formula	method	remark	energy barrier for passing through the monolayer from its lowest-energy site [eV]
one Mn atom on free-standing pristine monolayer 1H-WSe2, at 4% biaxial tension	rev-vdW-DF2 on r²SCAN+rVV10 geometries	not checked against measurements; assumes that the spin changes freely	1.63
single Y atom on unsupported 1H-phase MoSe$_{2}$ monolayer with one substitutional O at an upper-face Se site	HSE06+rVV10 on r²SCAN+rVV10 geometries	not checked against measurements; assumes that the spin changes freely	2.76
one Sc atom on free-standing monolayer 1H-MoSe2 with two neighbouring empty Se columns	HSE06+rVV10 on r²SCAN+rVV10 geometries	not checked against measurements; assumes that the spin changes freely; leaving the opening costs more	1.05